DFT results

amorphous oxide with a metal composition of In:Ga:Zn = 2:3:1, In atom (bonded to 6 O; 3.83 Å from the defect) at interstitial H (charge -1; as H on metal; nearest metals Ga at 1.7 Å, Zn at 1.8 Å, Ga at 2.7 Å, Ga at 3.1 Å and In at 3.2 Å)
functional: HSE06 on r²SCAN geometries
remark: such values missed their lab check, which had only other elements; a learned potential made the glass; usually not the lowest form at this charge
QCC C_Q for In-115: 237 MHz

amorphous oxide with a metal composition of In:Ga:Zn = 2:1:3, Ga atom (bonded to 4 O; 3.94 Å from the defect) at interstitial H (charge -1; as H on metal; nearest metals Zn at 1.7 Å, Zn at 1.9 Å, Zn at 2.5 Å, Zn at 2.8 Å and Zn at 3.1 Å)
functional: r²SCAN
remark: such values missed their lab check; a learned potential made the glass; usually not the lowest form at this charge; includes a lasting rearrangement of the glass
⁷¹Ga quadrupole coupling C_Q (eQV_zz/h): 4.2 MHz
electric field gradient asymmetry parameter: 0.65

amorphous In-Ga-Zn oxide (In:Ga:Zn = 2:1:2), O atom (neighbours Ga at 1.89 Å (which has 4 O), In at 2.20 Å (5 O), In at 2.23 Å (6 O), In at 2.35 Å (5 O)), defect-free, quenched sample 5, 1 eV broadening, energy scale calibrated to ZnO's measured peak
functional: r²SCAN with half a core hole
remark: such values missed their lab check; a learned potential made the glass
rising-edge energy at 0.25 Mb in the O K-edge absorption spectrum: 531.35 eV
intensity-weighted mean energy of the O K-edge absorption (528–548 eV): 538.90 eV
O K-edge NEXAFS peak position (1st of 4): 533.6 eV
O K-edge XAS peak position (peak 2 of 4): 539.5 eV
energy position of peak 3 of 4 in the O K-edge absorption spectrum: 544.2 eV
O K-edge XAS peak position (4th of 4 peaks): 547.4 eV

hydroxylated (0001) surface of hexagonal La2O3 with 10.0 OH groups per nm², O atom (in AlClHO; bonded to H and Al; accepting an H bond from O) of the adsorbed product of the step O-AlCl2* + H2O → O-AlCl(OH)* + HCl (earlier: AlCl3 monomer binds at O-H and loses Cl as HCl), adsorption density 0.83 nm⁻²
functional: r²SCAN on r²SCAN+rVV10 geometries
remark: one of several forms of this termination; the surface is metastable, as it has a lower form; the product may have lower forms; a little less sure, as it converged slowly
Q_Bader of O (final state, incl. core-hole charge): -0.99 e
gain in QTAIM electron population of the adsorbate due to the core hole (exaggerates the charge transfer): 0.12

Ir self-diffusion along the coincidence interface of Ir(111) with bcc Ta(110), near-coincidence match 6:5, rotated through 19.5°, Ta layer strained in plane by 0.8% and -1.3%
functional: RPBE
remark: the same calculation in r2SCAN missed its lab check; an idealized interface; metastable, as the host can rebuild around the defect
total activation energy for diffusion along [-101]: 2.72 eV
total activation energy for diffusion along [1-21]: 2.77 eV

amorphous InGaZnO4 loaded with 3.4 nm⁻² HBr, starting from the bare surface, recoil ejection of Br from the surface, Br recoil perpendicular to and away from the surface, outermost site, 1 Br–In surface bond, cell area 1.16 nm², 0 K
functional: r²SCAN molecular dynamics
remark: not checked against measurements; the fragment may still share charge with the slab where its flight was stopped; a learned potential made the glass
residual outward E_k of escaped Br (est., E_recoil = 4.614 eV): 0.17 eV

wurtzite Al0.75Sc0.25N with Zr on 6.25% of the cation sites and compensating vacancies on 2.08% of the cation sites, (0001) film at +1% biaxial strain, one quasi-random Al32Sc12Zr3N48 cell, uniform polarization reversal through the layered hexagonal structure
functional: HSE06 on r²SCAN+rVV10 geometries
calculated band-gap energy (at the transition state): 2.68 eV

amorphous ternary oxide containing gallium and zinc in a mole ratio of 2 to 1, Ga atom (bonded to 4 O; 2.63 Å from the defect) at interstitial H (charge +1; as a hydroxyl; nearest metals Ga at 2.2 Å, Ga at 2.4 Å, Ga at 2.6 Å, Ga at 3.1 Å and Zn at 3.3 Å)
functional: LAK on r²SCAN geometries
remark: such values missed their lab check; a learned potential made the glass; the sign means little, as η is near 1
⁷¹Ga quadrupole coupling C_Q (eQV_zz/h): 22.3 MHz

reaction MoO2I2 + (CH3)3CNH2 → MoO2((CH3)3CNH)I + HI in the gas phase
functional: PW6B95-D3(BJ)//ωB97X-D3(BJ)
remark: the same calculation in ωB97M-V missed its lab check on transition metals' reaction enthalpies
enthalpy of reaction at 298 K: 19.7 kJ mol⁻¹

amorphous In-Zn oxide (In:Zn = 1:3), Zn atom (bonded to 4 O; 3.24 Å from the defect) (the higher in coupling of 2 such) at an O vacancy with one H 2.2 Å away (charge -1; as H on metal; the missing O was bonded to 1 In and 3 Zn; the metals nearest to the vacant site are Zn at 1.6 Å, In at 1.9 Å, Zn at 2.1 Å, Zn at 2.2 Å and Zn at 3.2 Å)
functional: HSE06 on r²SCAN geometries
remark: such values missed their lab check; a learned potential made the glass; the structure isn't a minimum in HSE06; it may ionize in a larger cell; metals trap two of the electrons, and in HSE06 such forms are almost never as stable as charge +1
C_Q(⁶⁷Zn): -18.8 MHz

Ru(CH2CHCH2)2(cod)(g) + AlCl3(g) → Ru(CH2CHCH2)(cod)Cl(g) + Al(CH2CHCH2)Cl2(g), cod: 1,5-cyclooctadiene
functional: PBE0-D3(BJ)//ωB97X-D3(BJ)
remark: not checked against measurements
enthalpy of reaction at 298 K: 117.6 kJ mol⁻¹

a single Cl adatom on Ru(10-10)
functional: GGA-PBEsol
d_min(adatom–Ru) at the saddle point of the lowest-energy hopping path: 2.37 Å
height h at the TS of the most favorable hop, above the top atom of the clean surface: 1.55 Å
atoms-in-molecules (AIM) charge at the saddle point of the minimum-barrier hop: -0.43 e
adatom spin moment magnitude (Hirshfeld) at the lowest-barrier hopping saddle point: 0.00 μ_B

the reaction MoCl5* → MoCl4* + Cl* on Si-terminated tetragonal MoSi2(112) precovered with 6.5 Cl per nm², 1.24 nm² cell
functional: r²SCAN+rVV10//rev-vdW-DF2
remark: the same calculation in rev-vdW-DF2 missed its lab check on clean surfaces' barriers; the barrier may be far too high, as the path may not begin at the reactant's lowest pose; the saddle has no imaginary mode on a rigid slab; the surface itself rearranges; the layer rearranges into a higher form than its reference, and a lower one may exist; may include a further rebuilding of the surface; the saddle is mainly another motion than the bond's breaking; it binds differently on the clean surface; further bonds break past the saddle
coverage-induced shift of the transition-state energy from its clean-surface value, both relative to the gas phase: 4.17 eV

CeO2 (Fm-3m, #225), CaF2-type, under uniaxial tensile stress along [100]
functional: GGA-PBEsol
remark: past the first instability in r2SCAN
σ_true at 7.5% tensile strain: 21.4 GPa
σ_true at 10% tensile strain: 27.9 GPa
σ_true at 12.5% tensile strain: 34.1 GPa
σ_true at 15% tensile strain: 40.0 GPa
σ_true at 17.5% tensile strain: 45.5 GPa
σ_true at 20% tensile strain: 50.6 GPa

MgO (Fm-3m, #225), Hg at the Mg position, in the q = 0 charge state
functional: r²SCAN
remark: such values missed their lab check
ΔE_B(O 1s) relative to the perfect crystal (initial state, mean of 6 atoms 2.3 Å from the defect centre): 0.17 eV

ZrO2 in the antipolar Pbca structure, dual-substituted on the cation sublattice with 3.12% Ge and 3.12% Sn, stress-free, Zr30GeSnO64 SQS supercell, one configuration
functional: HSE06 on r²SCAN+rVV10 geometries
remark: not checked against measurements
calculated band-gap energy (counting any defect levels): 5.01 eV

the gas-phase dissociative electron attachment e⁻ + MoCl5(OSiMe3) → MoCl5 + OSiMe3⁻
functional: r²SCAN-D4//ωB97X-D3(BJ)
remark: not checked against measurements
thermochemical onset at 0 K: -0.01 eV

AlCTi2 (P63/mmc, #194), vacancy-mediated Sn diffusion, Al-site substitutional–vacancy pair, vacancy also on the Al site
functional: r²SCAN
Sn magnetic moment at the saddle point: 0.01 μ_B
relaxation volume ΔV_rel at the transition state: 5.6 Å3
nearest tin-titanium distance at the transition state: 2.87 Å
nearest tin-aluminum distance at the transition state: 3.11 Å

amorphous oxide with a metal composition of In:Ga:Zn = 1:3:6, O atom (neighbours Zn at 1.91 Å (which has 4 O), In at 2.09 Å (5 O), In at 2.10 Å (5 O); 1.72 Å from the defect) at an O vacancy (charge +2; the missing O was bonded to 3 In and 1 Zn; nearest metals Zn at 2.4 Å, In at 2.4 Å, In at 2.5 Å, In at 2.7 Å and In at 2.9 Å)
functional: r²SCAN with a full core hole
remark: such values missed their lab check; a learned potential made the glass; includes a lasting rearrangement of the glass
O K-edge absorption onset shift relative to the same atom without the defect: -0.64 eV
E_centroid(with defect) − E_centroid(without defect) for the same atom's O K-edge absorption: 0.42 eV

CNTi2 (I41/amd, #141), vacancy-mediated Cr diffusion, ordered compound, not a random alloy, X_Ti–V_Ti pair (X = migrating atom)
functional: optB86b-vdW on r²SCAN geometries
remark: not checked against measurements
solute–vacancy binding energy (positive = attractive): 0.16 eV

a free-standing (100) film of 6 cation layers cut from antipolar orthorhombic (Pbca) HfO2, indexed on a 10.0 × 5.2 × 5.0 Å cell, with 1 NH3 taken up on each face per 26 Å² cell
functional: r²SCAN+rVV10
remark: not checked against measurements; the bare film is only metastable; sensitive to the arrangement of H
ionisation potential shift relative to the clean slab (measured from the bulk valence band maximum, averaged over the two faces): -2.15 eV

amorphous In-Zn oxide (In:Zn = 2:1), O atom (bonded to 4 In and 1 Zn; to 3 In and 1 Zn without the defect; 3.40 Å from the defect) at an O vacancy holding one H (charge -1; as H on metal; the missing O was bonded to 3 In and 1 Zn; nearest metals In at 1.8 Å, In at 2.3 Å, Zn at 2.7 Å, In at 3.7 Å and In at 3.8 Å)
functional: LAK on r²SCAN geometries
remark: such values missed their lab check; a learned potential made the glass; it may ionize in a larger cell; metals trap two of the electrons, and in HSE06 such forms are almost never as stable as charge +1
¹⁷O QCC (C_Q): -1.35 MHz

BN (F-43m), N on B's site, charge -1, spin 1/2, about Cs symmetry
functional: DD-PBE0 on HSE06 geometries
integrated spin density summed over all B sites: 0.03 electrons
integrated spin density summed over all N sites: 0.97 electrons

wurtzite AlN, Ti at the Al position paired with Si at the Al position, charge -1, spin 3/2, about C1 symmetry, nucleus: Ti with 4 N at 2.07 to 2.24 Å, part of the defect and with the most spin
functional: DD-PBE0 on HSE06 geometries
remark: transition-metal guests' couplings missed their lab check; much of the isotropic part may be the PAW potential's error; the orbital term is left out, and may be large
isotropic HFCC of titanium-47: 10.3 MHz